Simulation summary

When HfInO4Rb in Pm, #6 is calculated with G0W0 with spin-orbit coupling, the calculated electronic band gap is 5.22 eV.